AgIn₄AlSe₈ (space group P4̄2m, #111)
functional: GGA-PBEsol
shear modulus (Hill average): 15.16 GPa
Young's modulus (Hill average): 38.89 GPa
elastic constant C11: 46.15 GPa
elastic constant C12: 27.27 GPa
elastic constant C13: 22.10 GPa